First-principles data

Q: What does r2SCAN on HSE06 geometries give for the H_{i}–O_{i} pair in cubic yttrium sesquioxide (charge 0, spin 1/2, about C1 symmetry, nucleus: Y with 7 O at 2.25 to 2.47 Å, 2.47 Å from the atom with the most spin) (remark: this charge is never the stable one; the isotropic part lacks core polarization)?
A: The ⁸⁹Y isotropic hyperfine coupling constant is -0.30 MHz and the ⁸⁹Y dipolar hyperfine coupling constant T (A∥ = A_iso + 2T) is -1.47 MHz.

Task: estimate the r2SCAN on HSE06 geometries result for the Y_{Ge}–H_{i} pair in α-quartz germanium(IV) oxide (charge +1, spin 1/2, about C1 symmetry, nucleus: Y with 7 O at 2.01 to 3.03 Å, part of the defect, 3.03 Å from the atom with the most spin) (remark: a lower, rearranged state exists; the isotropic part lacks core polarization).
Answer: ⁸⁹Y isotropic hyperfine coupling constant 0.73 MHz and ⁸⁹Y dipolar hyperfine coupling constant T (A∥ = A_iso + 2T) -0.04 MHz

Task: estimate the hybrid DFT (HSE06) result for the Ta_{Zr}–Y_{Zr} pair in m-zirconium(IV) oxide (charge -1, spin 1/2, about C1 symmetry, nucleus: Y with 7 O at 2.18 to 2.37 Å, part of the defect, 3.34 Å from the atom with the most spin) (remark: hardly checked against measurements for such a metal; the isotropic part lacks core polarization).
Answer: ⁸⁹Y isotropic hyperfine coupling constant -1.18 MHz and ⁸⁹Y dipolar hyperfine coupling constant T (A∥ = A_iso + 2T) -0.16 MHz

Task: estimate the r2SCAN on HSE06 geometries result for the Ti_{Al}–Y_{Al} pair in wurtzite aluminium nitride in P63mc (charge 0, spin 1/2, about Cs symmetry, nucleus: Y with 5 N at 2.16 to 2.90 Å, part of the defect, 3.14 Å from the atom with the most spin) (remark: hardly checked against measurements for such a metal; the isotropic part lacks core polarization).
Answer: ⁸⁹Y isotropic hyperfine coupling constant 2.77 MHz and ⁸⁹Y dipolar hyperfine coupling constant T (A∥ = A_iso + 2T) -0.93 MHz

Q: What does PBEsol on HSE06 geometries give for the Y_{Hf}–Y_{Hf} pair in hafnium(IV) oxide in Pca21 (charge -1, spin 1/2, about C1 symmetry, nucleus: Y with 7 O at 2.19 to 2.33 Å, part of the defect, 3.86 Å from the atom with the most spin) (remark: this charge is never the stable one; the electron may be partly the host's own; the isotropic part lacks core polarization)?
A: The ⁸⁹Y isotropic hyperfine coupling constant is 0.83 MHz and the ⁸⁹Y dipolar hyperfine coupling constant T (A∥ = A_iso + 2T) is -0.03 MHz.

Q: What does PBEsol on HSE06 geometries give for the Y_{Al}–Zn_{Al} pair in alpha-aluminum(III) oxide in R-3c (charge 0, spin 1/2, about C1 symmetry, nucleus: Y with 8 O at 2.07 to 3.04 Å, part of the defect, 4.19 Å from the atom with the most spin) (remark: the isotropic part lacks core polarization)?
A: The ⁸⁹Y isotropic hyperfine coupling constant is -5.00 MHz and the ⁸⁹Y dipolar hyperfine coupling constant T (A∥ = A_iso + 2T) is -3.43 MHz.

Q: What does PBEsol on HSE06 geometries give for the Y_{Hf}–H_{i} pair in hafnon (hafnium(IV) silicate) (charge -1, spin 1/2, about C1 symmetry, nucleus: Y with 8 O at 2.22 to 2.41 Å and 1 H at 2.71 Å, part of the defect, 2.71 Å from the atom with the most spin) (remark: this charge is never the stable one; the isotropic part lacks core polarization)?
A: The ⁸⁹Y isotropic hyperfine coupling constant is 1.87 MHz and the ⁸⁹Y dipolar hyperfine coupling constant T (A∥ = A_iso + 2T) is 0.00 MHz.